First-principles data

With PBEsol, we obtain for the (010) surface plane of tantalum oxide Ta₂O₅ (Cmmm) (6.5 Å slab) an electron affinity of 3.77 eV. Experiment gives Ta2O5 (phase not stated) an electron affinity of 3.3 eV.